Crystal & Symmetry & Case & Theory & Specific surface energy [J m-2] \\
\hline
LaPdAs & P63/mmc & (11-24) surface & DFT-PBEsol & 1.1 \\
Al1 Lu3 O6(0001) & R-3 & - & DFT-r2SCAN & 1.7 \\